Within transition-state theory with Eckart tunneling on ωB97M-V//ωB97X-D3(BJ), the gas-phase ligand exchange In(CH3)3 + SiCl(CH3)3 → In(CH3)2Cl + Si(CH3)4 (remark: not checked against measurements) is found to have a log10 of the reaction efficiency k/k_coll at 100 °C in the high-pressure limit of -24.1, a log10 of the reaction efficiency k/k_coll at 200 °C in the high-pressure limit of -20.4, a log10 of the reaction efficiency k/k_coll at 300 °C in the high-pressure limit of -17.9 and a log10 of the reaction efficiency k/k_coll at 400 °C in the high-pressure limit of -16.2.

Within rev-vdW-DF2, the reaction Co(CO)4* → Co(CO)3* + CO* on Si-terminated CoSi2(111) precovered with 5.4 Co per nm² (1.12 nm² cell) (remark: this method missed its lab check on clean surfaces' barriers; an adsorbed state may be short-lived; it may split as it lands; the program warned about an electronic state; no saddle, as the path falls straight to the products) is found to have a peak energy of the proposed reaction pathway with respect to the adsorbed reactant of 0.00 eV.

Within RPBE//r²SCAN+rVV10, the reaction 1/2 I2(g) → I(surface) on I-covered Al(100) at a coverage of 0.8 I atoms/nm², starting from the clean surface (in-plane supercell area: 1.27 nm2) (remark: r2SCAN+rVV10 missed its lab check) is found to have a mean reaction energy between zero coverage and this coverage of -0.99 eV.

Ti(CH3CH(CH3)O)4 adsorbed on Si/Ti-terminated C54-TiSi2(131) (axes a < b < c) was studied in RPBE//rev-vdW-DF2 (remark: the same calculation in rev-vdW-DF2 missed its lab check), where its E_ads (negative if bound) equals -1.05 eV and its formation energy ΔEf with respect to solid titanium and gaseous CH4, H2O and H2 equals 5.71 eV.

The Cl–Ti complex (ClC–TiSi) in 4H-SiC (4H polytype, charge -1, spin 1, on the quasi-cubic site of C and the quasi-cubic site of Si, about Cs symmetry, nucleus: Si with 4 C at 1.82 to 1.94 Å, 2.69 Å from the atom with the most spin, mean of 2 alike) was studied in DD-PBE0 on HSE06 geometries (remark: the isotropic part lacks core polarization), where its ²⁹Si isotropic hyperfine coupling constant equals -9.45 MHz and its silicon-29 dipolar hyperfine coupling constant (A∥ − A_iso)/2 equals -0.36 MHz.

the GeF3-NH2 + OH⁻ reaction in water (Ge–N cleavage, cluster model of an oxidized Ge nitride surface) (extra explicit waters: 3, etchant: 1 M, mechanism: associative) was studied in ωB97M-V/SMD//B3LYP-D4 (remark: this method missed its lab check), where its gas-phase electronic contribution to the activation free energy at 25 °C equals 30.8 kJ mol⁻¹, its solvation part of ΔG_act (continuum model, T = 25 °C) equals 25.2 kJ mol⁻¹, its zero-point component ΔE_ZPE of the Gibbs activation energy at 25 °C equals -7.7 kJ mol⁻¹, its thermal enthalpy contribution to the Gibbs free energy of activation at 25 °C equals 1.9 kJ mol⁻¹ and its contribution of the entropy of activation to ΔG‡ at 25 °C (−TΔS‡) equals -4.6 kJ mol⁻¹.

Within rev-vdW-DF2, the band of the symmetric Mo-C stretch of CH2 bonded to C and three Mo (mixed with the skeletal bend at CH2 bonded to C and three Mo; skeletal bend at Mo bonded to C and 10 Mo; one mode per cell) at the reacting site before the step Et* + H* → C2H6 (earlier: C2H6 dissociates at a bond to H) on Mo(110) (clean) (slab model with a cell area of 1.1 nm²) (remark: not checked against measurements) is found to have an infrared intensity I⊥ (per cell, field perpendicular to the surface plane) of 0.0 km/mol.

Within r2SCAN, an N vacancy with 2 H atoms added near the interface between Si3N4 and the polar faces of GaN (d = 1.4 Å into GaN, interface 1: Ga-polar GaN(0001)/Si3N4) (remark: one site in one model; its depth differs with its charge; not checked against measurements) is found to have a binding energy (positive if bound) relative to 2 separate atoms of interstitial H 4.9 Å into the GaN (Fermi level at the CBM of GaN) of 2.89 eV.

One H2 molecule in non-crystalline Y2O3 (at one cell's bottleneck, in a ring of 4 Y and 4 O atoms, centred 1.95 Å from the nearest atom of the undisturbed glass, closest contact H to O 1.77 Å) was studied in r²SCAN on r²SCAN+rVV10 geometries (remark: not checked against measurements; a learned potential made the glass; for the intact gas, which may also react with the glass), where its Ea for permeation (highest transition state on the easiest route through the glass vs. the free gas) equals 0.77 eV and its diffusion barrier (highest point on the lowest-barrier path through the glass, relative to the lowest-energy site) equals 0.65 eV.

N on O's site with added H near the interface of amorphous SiO2 on amorphous InGaZnO4 (6.3 Å into the amorphous InGaZnO4 from interface 2) was studied in HISS (remark: one site in one model; a metastable level in HSE06; includes a wider rearrangement of the stack; the same calculation in HSE06 missed its lab check), where its (+1/0) charge transition level above the VBM of amorphous InGaZnO4 equals 1.95 eV.

Within r²SCAN+rVV10//rev-vdW-DF2, CH2OH* on hfac-precovered Rh(211) (1.7 hfac/nm²) (1.78 nm² cell, hfac: hexafluoroacetylacetonate) (remark: the same calculation in rev-vdW-DF2 missed its lab check on clean surfaces; the layer has a lower arrangement that the search missed; the search may have missed a lower arrangement of the layer; the slab's lower magnetic state isn't used) is found to have a formation energy taking CH4(g), H2O(g) and H2(g) as reference states of 0.41 eV.

Vanadium replacing As in monoclinic As2Se3 (#14) (at the 4e position coordinated by 3 Se atoms, mean bond length 2.42 Å, using elemental reservoirs) was studied in r²SCAN+rVV10 with HSE06 band edges (remark: not checked against measurements), where its defect formation energy at mid-gap equals -0.84 eV and its thermodynamically stable charge state at EF = E_VBM + Eg/2 equals 0.00 e.

Within HSE06 on r²SCAN geometries, an O atom (bonded to 2 In and 1 Ga; 2.23 Å from the defect) at an O vacancy (charge +2; the missing O was bonded to 2 Ga; nearest metals Ga at 1.6 Å, Ga at 2.7 Å, Zn at 2.8 Å, Ga at 3.1 Å and In at 3.5 Å) in amorphous 1:3:2 indium-gallium-zinc oxide (remark: such values missed their lab check; a learned potential made the glass; includes a lasting rearrangement of the glass) is found to have a ¹⁷O quadrupolar coupling constant C_Q of 5.33 MHz.

Within r2SCAN, Li interstitial migration in Ni3Si (#221) is found to have a QTAIM (Bader) net atomic charge of Li at the saddle point of 0.79 e, a Li magnetic moment at the saddle point of 0 Bohr magnetons, a V_rel (saddle point) of 16.3 Å³, a nearest lithium-nickel distance at the transition state of 1.94 angstrom and a nearest lithium-silicon distance at the transition state of 2.27 angstrom.

HCHO on Si/Ti-terminated Ti5Si3(0001) was studied in optB88-vdW//rev-vdW-DF2 (remark: the same calculation in rev-vdW-DF2 missed its lab check; the program warned about an electronic state), where its E_ads (negative if bound) equals -3.16 eV and its formation energy taking CH4(g), H2O(g) and H2(g) as reference states equals -0.89 eV.

Within HSE06, the Cl–Si complex (ClO–SiZr) in m-ZrO2 (lowest-energy configuration for each charge state) (remark: not checked against measurements) is found to have a lowest of the three principal elastic dipole components, charge +1, Fermi level pinned to the VBM (positive = lattice dilation) of -7.3 eV, a middle eigenvalue of the elastic dipole tensor, charge state +1, EF at the valence band maximum (positive for lattice expansion) of -0.3 eV and a largest elastic dipole eigenvalue at charge +1, Fermi energy at the valence-band maximum (positive if the lattice expands) of 17.6 eV.

(2,4-dimethylpentadienyl)(ethylcyclopentadienyl)ruthenium adsorbed on bare W(110) (0.88 intact molecules per nm²) was studied in r²SCAN+rVV10 (remark: this method missed its lab check; partly dissociated, with a bond stretched by over 18%), where its adsorption energy E_ads (negative = exothermic) equals -4.55 eV.

the reaction CH2CCH2* → CH2CCH* + H* on Hf/N-terminated HfN(100) was studied in harmonic transition-state theory on RPBE//rev-vdW-DF2, where its log10 of the forward rate constant in s⁻¹ at 200 °C equals 2.3, its log10 of the forward rate constant in s⁻¹ at 300 °C equals 4.3, its log10 of the forward rate constant in s⁻¹ at 400 °C equals 5.7, its 300 °C reverse rate constant per site at unit coverages, log10(k/s⁻¹) equals 3.1 and its log10 of the reactive sticking coefficient at 300 °C equals -2.3.

Within r²SCAN with HSE06 band edges, S on O's site in cubic La2O3 (Ia-3) (remark: r2SCAN misplaces the host's 4f levels; an unsure finite-size correction; the host's gap may be too narrow) is found to have a transition level (6+/2+) above Ev of 1.22 eV and a transition level (6+/2+) below Ec of 3.71 eV.

polar o-HfO2 with 6.25% of the cations replaced by Li and 4.69% of the O sites left vacant as compensation (zero pressure, one Hf30Li2O61 SQS) was studied in HSE06, where its mean strain-clamped static permittivity, electronic plus ionic equals 22.9, its static dielectric constant for E ∥ a (long axis), clamped cell equals 19.0, its ε22^S (static) equals 22.7 and its clamped static relative permittivity along the polar axis c equals 27.1.

An O atom (neighbours Ga at 1.82 Å (which has 4 O), Ga at 1.83 Å (4 O), In at 2.32 Å (5 O); 3.37 Å from the defect) at an O vacancy holding one H (charge +1; as H on metal; the missing O was bonded to 1 In and 2 Ga; nearest metals Ga at 1.9 Å, In at 2.2 Å, Ga at 2.3 Å, Ga at 3.1 Å and Ga at 3.7 Å) in a-InGaO (In:Ga = 1:2) was studied in HSE06 on r²SCAN geometries (remark: such values missed their lab check; a learned potential made the glass), where its ¹⁷O quadrupolar coupling constant C_Q equals 5.13 MHz and its electric-field-gradient (EFG) asymmetry η equals 0.39.

Within PBE0-D3(BJ) on r²SCAN+rVV10 geometries, the reaction Si-O + H2O → Si-OH + H-O of one molecule with one Si-O bond in amorphous TiSi2O6 (at one 1.66 Å bond picked for a low transition state, with the attacked Si bonded to 4 O, and the leaving O to 1 Si and 1 Ti at an angle of 142° to the bond) (remark: the same calculation in r2SCAN+rVV10 missed its lab check on reaction energies; a learned potential made the glass; other bonds change too; the search is unsure in glasses with a metal; counted from a lower form of the glass) is found to have a reaction energy relative to the gas-phase molecule and the pristine glass (negative = exothermic) of -0.59 eV.

Within HSE06-D3(BJ)//r²SCAN+rVV10, the etch step (*Si)2(*SiF)SiF → the surface without it + SiF2(g) (SiF2 leaving, with its neighbour's F; doped with As; As in place of a subsurface Si, two bonds from the site) on dimerized Si(100)-(2×1) with one terminal Si-F bond per dimer atom (lateral cell size: 1.18 nm²) (remark: for the first to leave a perfect terrace; for very heavy doping, and the dopant's effect is uncertain by about 0.1 eV; its electronic state is in doubt; its k-points omit Γ, so the gap may be too wide) is found to have a theoretical post-step slab gap (thin slab, incl. surface states, free of gaseous products) of 0.41 eV, a slab HOMO energy vs. vacuum after reaction, with any gas-phase product removed of -5.92 eV and a vacuum-aligned lowest unoccupied level of the product slab, free of gaseous products of -5.51 eV.

Within harmonic transition-state theory on r²SCAN+rVV10//rev-vdW-DF2, the reaction Ru(Me-amd)2(CO)2* → Ru(CH3NC(CH3)NCH2)(Me-amd)(CO)2* + H* on Ru(0001) precovered with 23.9 B per nm² (1.59 nm² cell, Me-amd: N,N'-dimethylacetamidinate) (remark: the same calculation in rev-vdW-DF2 missed its lab check on clean surfaces' barriers; the surface itself rearranges; the saddle has no imaginary mode on a rigid slab; the search may have missed a lower arrangement of the layer; may be too fast, as any rise to the separated fragments isn't counted) is found to have a log10 of the forward rate constant in s⁻¹ at 200 °C of 4.1, a log10 of the forward rate constant in s⁻¹ at 300 °C of 5.5 and a log10 of the forward rate constant in s⁻¹ at 400 °C of 6.4.

the Cl-for-O substitution in amorphous In-Zn oxide with 5 In to every 1 Zn (oxygen position formerly bound to one zinc (1.93 Å) and two indium atoms (2.10, 2.14 Å)) was studied in r2SCAN (remark: a learned potential made the glass; not checked against measurements; one site in one model; a lower form exists), where its Fermi level, counted upwards from the conduction band minimum, at which the ion takes two electrons and parts into a neutral O vacancy and a distant ion (charge +1) equals 1.09 eV.

an unsupported 4-cation-layer (101) slab cleaved from ferroelectric o-Hf0.5Zr0.5O2 (Pca21) (c as the polar axis, Hf and Zr alternating plane by plane, 1 by 2 supercell of area 74 Å² with 1 O²⁻ shifted to its positive face from its negative face) was studied in r²SCAN+rVV10 (remark: not checked against measurements; it may have no barrier to the lower form; only metastable), where its relaxation of the metal-layer spacing d_1,2 compared with the bulk crystal (first layer on the positive side of the polarization) equals -9.9 %, its relaxation of the metal-layer spacing d_2,3 compared with the bulk crystal (first layer on the positive side of the polarization) equals 3.6 % and its relaxation of the metal-layer spacing d_3,4 compared with the bulk crystal (first layer on the positive side of the polarization) equals -7.3 %.

Within PBE0-D3(BJ)//ωB97X-D3(BJ), the gas-phase protolysis WOF2I2 + HI → WOFI3 + HF (remark: the same calculation in ωB97M-V missed its lab check on transition metals' reaction enthalpies) is found to have a heat of reaction ΔH at 298 K of 27.1 kJ mol⁻¹.

Ti in an interstitial position (Ti_{i}) in normal spinel MgAl2O4 was studied in r²SCAN with HSE06 band edges (remark: a lower state may be missing; an unsure finite-size correction; such peaks were too low in GaN), where its PL peak position for radiative hole capture by the +2 charge state equals 2.94 eV.

the gas-phase silylation YCp3 + SiH4 → Y(SiH3)Cp2 + CpH was studied in r²SCAN-D4//ωB97X-D3(BJ) (remark: not checked against measurements), where its heat of reaction ΔH at 298 K equals 166.7 kJ mol⁻¹.

Within r2SCAN, the As–Mg complex (AsGa–MgGa) in GaAs (net charge -1 e) (remark: such values missed their lab check; one k-point can split like atoms by about 0.3 eV) is found to have an As 3d initial-state CLS (binding-energy scale, perfect-crystal reference) of one atom at a distance of 1.5 Å from the defect centre of -0.32 eV, an As 3d initial-state CLS (binding-energy scale, perfect-crystal reference) of one atom at a distance of 2.0 Å from the defect centre of 0.66 eV, an As 3d binding-energy shift from the defect-free crystal in the initial-state approximation (average of 2 atoms 3.2 Å from the defect center) of -0.21 eV, an As 3d binding-energy shift from the defect-free crystal in the initial-state approximation (average of 2 atoms 3.3 Å from the defect center) of -0.72 eV, an As 3d binding energy shift from the defect-free crystal in the initial-state approximation, for one atom 4.4 Å from the defect centre (lower value of 2 site types at this distance) of -0.69 eV and an As 3d BE shift vs. defect-free bulk in the initial-state approximation (single atom 4.4 Å from the defect centre, higher-valued of 2 environments at this distance) of -0.15 eV.

Al-doped wurtzite CdS (P6₃mc) with Al on 2.78% of the Cd sites (5.5×10²⁰ cm⁻³) (periodically arranged neutral impurities, cell dimensions from r2SCAN+rVV10 for the undoped crystal, no spin-orbit interaction) was studied in LAK on r²SCAN geometries (remark: the same calculation in HSE06 missed its lab check), where its theoretical shift in bandgap energy from the undoped to the doped crystal (host-like band edges) equals -0.017 eV.

the metathesis reaction SiF2(CH2CH3)2 + Zn(C2H5)2 → SiF(CH2CH3)3 + Zn(C2H5)F in the gas phase was studied in r²SCAN-D4//ωB97X-D3(BJ) (remark: not checked against measurements), where its heat of reaction ΔH at 298 K equals 39.4 kJ mol⁻¹.